Calculated properties

Task: estimate the HISS result for N on O's site next to interstitial H in α-quartz SiO2 in P3221 (net spin 1 μB at charge +1 and 0 μB at charge 0) (remark: such values missed their lab check).
Answer: photon energy of vertical emission on electron capture at charge +1, if radiative 5.58 eV, E_abs for electron photoemission to the conduction band from q = 0 (vertical) 8.53 eV, classical (Franck-Condon) emission energy for radiative hole capture at charge 0 0.44 eV and vertical absorption energy for exciting a valence band electron to the defect at charge +1 3.39 eV

Task: estimate the RPBE//r2SCAN+rVV10 result for the reaction Hf(NMe2)2* + F* + HNMe2(g) → Hf(NMe2)3* + HF(g) at a top Hf atom (originally bonded to 6 F; already out on the surface, 6.3 Å from its lattice site) on fluorinated (1̄11) surface of monoclinic HfO₂ with 18.3 F atoms per nm² (in a rebuilt form of the surface, 1.31 nm² cell) (remark: not checked against measurements; includes a rearrangement of the surface; the last uptake includes an O atom's return to its site; the surface has many rebuilt forms, and lower ones may exist; the surface is metastable, as it has a lower form).
Answer: reaction energy of the ligand uptake step 0.90 eV

Task: estimate the B3LYP-D4/C-PCM result for the second intermediate in the aqueous cleavage of the Ge-O bond of Ge(OH)F2-OSiH3 (a cluster model of SiGe's oxide) by HCl (3 further explicit waters, etchant at 1 mol/L, its parts already together, associative path; at this point: adduct).
Answer: length of the Ge–O bond to the leaving group 1.813 Å, interatomic distance between Ge and Cl in the new bond 2.261 Å and entering group–reaction centre–leaving group bond angle 97 deg

Task: estimate the r2SCAN result for an O vacancy capturing one H in amorphous In-Ti-O (In:Ti = 5:1) (charge 0, with H bonded to In at 1.87 Å, In at 2.10 Å, and 2.58 Å from the nearest O) (remark: a learned potential made the glass).
Answer: H Bader charge -0.45 e

Task: estimate the r2SCAN+rVV10 result for beryllium substituting for indium in indium monoantimonide-I.
Answer: Bader charge of the Be atom in charge state -1 1.46 e

Task: estimate the r2SCAN result for boron substituting for germanium in quartz-type germanium(IV) oxide (charge -1, C2 symmetry, local vibrational mode: the 3rd highest of 4, in a phonon gap).
Answer: mode kinetic energy fraction on the defect B 0.42, modal KE fraction (O neighbour, 1.48 Å from defect B) 0.17, modal KE fraction (O neighbour, 1.47 Å from defect B) 0.15, proportion of the vibrational mode's kinetic energy carried by an O neighbour 1.49 Å away from the B of the defect (greater share of 2 such neighbours) 0.06, mode kinetic energy fraction on O at 1.49 Å from the defect B atom (lower value of 2 such neighbors) 0.05 and polar angle θ of the displacement relative to c (defect B) 60 deg

Q: What does HISS give for a nitrogen interstitial in zinc-blende carborundum (net spin 1 μB at charge 0 and 0 μB at charge -1) (remark: a lower electronic state was found; such values missed their lab check)?
A: The structural relaxation energy of the q = 0 state from the atomic positions of the q = -1 state is 1.00 eV, the S_HR in charge state 0, from the geometry of charge state -1 is 23, the ħΩ (charge 0, 0/-1 configuration coordinate) is 41 meV, the structural relaxation energy of the q = -1 state from the atomic positions of the q = 0 state is 1.13 eV, the S_HR in charge state -1, from the geometry of charge state 0 is 18 and the ħΩ (charge -1, 0/-1 configuration coordinate) is 60 meV.

Q: What does HSE06 give for an O vacancy with added N near the interface of SiO2 on Si(001) (model 2) (0.8 Å into the Si from interface 1) (remark: one site in one model; its depth differs with its charge; this method missed its lab check)?
A: The a_iso (29Si, atom with the most spin, q = 0) is -550.9 MHz.

Task: estimate the PBEsol on HSE06 geometries result for titanium substituting for hafnium neighboring indium substituting for hafnium in monoclinic hafnium(IV) oxide (charge 0, spin 1/2, about C1 symmetry, nucleus: Ti with 7 O at 1.89 to 2.27 Å, part of the defect, 2.05 Å from the atom with the most spin) (remark: a lower, rearranged state exists).
Answer: Voronoi spin population of the atom -0.029 electrons

Task: estimate the PBEsol on rescaled r2SCAN geometries result for cleavage fracture on a (111) plane decorated with Cu_Rh substitutional defects in elemental rhodium in Fm3̄m, no. 225 (4.0 Cu per nm² or 1 per 4 primitive cells of the plane, neutral cell, cut between atomic planes 2.19 Å apart) (remark: the same calculation in r2SCAN missed its lab check; may be of another magnetic state).
Answer: E_seg per Cu atom (bulk → relaxed cleavage surface, negative values weaken cohesion) -0.35 eV and relative change in relaxed cleavage energy compared with the pristine crystal -4.7 %

Task: estimate the r2SCAN+rVV10 on r2SCAN geometries result for a single Ca atom inserted into the a-Si:H network at 10 at.% H (charge 0, mean over cells' lowest sites) (remark: not checked against measurements; a learned potential made the glass; the glass settled further in some cells).
Answer: heat of solution relative to bulk Ca -1.83 eV and formation energy with μ_Ca set to the energy of an isolated Ca atom -4.06 eV

Task: estimate the TASK result for an N vacancy with added S near the interface of SiO₂ on the polar faces of GaN (1.3 Å into the GaN from interface 1, the Ga face, (0001), of GaN against SiO2) (remark: one site in one model; the same calculation in HSE06 missed its lab check).
Answer: Fermi level position above the GaN VBM where the stable charge state changes between 0 and -1 2.93 eV

Q: What does r2SCAN give for a silicon antisite on the nitrogen site neighboring boron substituting for silicon in β-trisilicon tetranitride in P6₃/m, no. 176 (on the N site with 3 Si neighbours at a mean 1.73 Å, net spin 0 μB at charge 0 and 1 μB at charge -1) (remark: the same atoms are lower as another defect; one charge is never the lowest (negative U); this method missed its lab check)?
A: The (-1/0) charge transition level above the VBM is 3.54 eV and the (-1/0) charge transition level below the CBM is 1.45 eV.

Q: What does ωB97M-V//r2SCAN+rVV10 give for the ligand transfer F* + AlCl3 → Cl* + AlFCl2, which hands Cl to a top Al atom (originally bonded to 2 O and 2 F) on amorphous Al₂O₃ (7.2 F nm⁻²) (1.11 nm² cell) (remark: not checked against measurements; one patch of a glass that a learned potential made; the surface is metastable, as it has a lower form)?
A: The energy of adsorption before the reaction step (negative if bound) is -1.97 eV, the overall reaction energy, separated reactants to separated products is -0.02 eV, the reaction energy from the separated reactants to the adsorbed products, before desorption is -1.79 eV and the desorption energy of the volatile product is 1.77 eV.

Task: estimate the HSE06 result for sulfur substituting for nitrogen neighboring hafnium substituting for aluminum in wurtzite aluminium nitride in P6₃mc, no. 186 (in its lowest form at each charge) (remark: the pair may not be bound; not checked against measurements).
Answer: (+1/+2) charge transition level above the VBM 3.80 eV, pressure coefficient of the energy separation from the VBM up to the (+2/+1) level 1 meV/GPa and pressure coefficient of E_C − ε(+2/+1) 43 meV/GPa

Q: What does RPBE//rev-vdW-DF2 give for CH2CH2OH adsorbed on Ru(0001) precovered with 11.8 F per nm² (1.02 nm² cell) (remark: the same calculation in rev-vdW-DF2 missed its lab check on clean surfaces)?
A: The formation energy E_f with respect to gaseous CH₄, H₂O and H₂ is 3.52 eV and the adsorption energy relative to that on the clean surface (positive = destabilized) is 1.01 eV.

Task: estimate the PBEsol ΔSCF on r2SCAN+rVV10 geometries result for a C atom (bonded to H and 2 N) of intact adsorbed imidazole on hydroxylated (1̄11) surface of monoclinic ZrO₂ with 4.5 bridging OH groups per nm² (coverage 0.75 per nm²) (remark: not checked against measurements).
Answer: core-level C 1s binding-energy shift (relative to C bonded to H and 2 N in gaseous imidazole) -0.45 eV

Q: What does r2SCAN give for sodium substituting for gallium in Al₃GaP₄ in P4̄3m, no. 215 (an ordered alloy) (remark: the spin is unsure)?
A: The number of unpaired electrons (q = +1) is 3, the number of unpaired electrons (q = 0) is 2, the number of unpaired electrons (q = -1) is 1, the number of unpaired electrons (q = -2) is 0.0, the local magnetic moment on the Na atom in charge state +1, within its PAW sphere is 0.02 Bohr magnetons and the local magnetic moment on the Na atom in charge state 0, within its PAW sphere is 0.02 Bohr magnetons.

Task: estimate the r2SCAN+rVV10//rev-vdW-DF2 result for breakdown of CH₂CCH already adsorbed on platinum (111) into CH₂C* and CH* (remark: not checked against measurements).
Answer: reaction energy for separately adsorbed reactants and products -0.78 eV

Task: estimate the r2SCAN on r2SCAN+rVV10 geometries result for an O atom (bonded to C and Si; one of 3 alike) of intact adsorbed Si(OEt)4 on bare Ge(100), with buckled dimers (p(2×2)) (coverage 0.78 per nm²).
Answer: ground-state Bader charge of O -1.39 e, net Bader charge of the core-ionized oxygen atom, core-hole charge included -0.78 e, Bader electron gain ΔN of the adsorbate in response to core ionization (overestimates the transferred charge) 0.12 and highest minus lowest initial-state O 1s core-level shift (CLS) among like atoms 0.10 eV

Task: estimate the r2SCAN with a full core hole result for an O atom (of a hydroxyl; neighbours In at 2.11 Å (which has 5 O), In at 2.25 Å (5 O), In at 2.31 Å (6 O); H at 0.989 Å; 0.99 Å from the defect) at interstitial H (charge +1; as a hydroxyl; nearest metals In at 2.5 Å, In at 2.6 Å, Ga at 2.6 Å, In at 2.6 Å and In at 2.7 Å) in amorphous In-Ga oxide (In:Ga = 2:1) (1 eV broadening, energy scale calibrated to ZnO's measured peak) (remark: such values missed their lab check; a learned potential made the glass).
Answer: oxygen K-edge photoabsorption onset (defined by σ reaching 0.25 Mb) 533.60 eV, center of gravity of the O K-edge absorption from 528 to 548 eV 539.25 eV, O K-edge XANES peak energy (peak 1 of 3) 534.7 eV, O K-edge absorption peak energy (2nd of 3 peaks) 537.3 eV and position of the 3rd of 3 oxygen K-edge X-ray absorption peaks 539.9 eV

Q: What does CCSD(T)//ωB97X-D3(BJ) give for the gas-phase silylation reaction RuF₅ + SiH₂Cl₂ → Ru(SiHCl₂)F₄ + HF (remark: not checked against measurements; a species has a lower, rearranged form)?
A: The H(products) − H(reactants) at 298 K is -181.9 kJ mol⁻¹.

Task: estimate the PBEsol with a finer k-mesh on r2SCAN+rVV10 geometries result for a RuAl/Hf₀.₅Zr₀.₅O₂/RuAl capacitor (polar Pca2_1 (001) film, (110) electrodes, short-circuited) (8 cation planes thick, ordered alloy, CsCl-type RuAl strained to fit the film, abrupt single-domain model, polarization counted from cubic fluorite, with 1/2 O removed for each outermost cation at its top interface, polarized away from the top interface) (remark: not checked against measurements; includes any change in the interface's reconstruction).
Answer: uncorrected energy cost of removing oxygen from the stoichiometric interface, with O₂ at 0 K as reference 3.63 eV per O removed

Q: What does PW6B95-D3(BJ)//ωB97X-D3(BJ) give for the product complex of the gas-phase ligand exchange Cu(dmap)2 + AlCl3 → Cu(dmap)Cl + Al(dmap)Cl2 (doublet; dmap: 1-dimethylamino-2-propoxide) (remark: not checked against measurements)?
A: The relative enthalpy ΔH at 298 K (isolated reactants taken as zero) is -333.5 kJ mol⁻¹.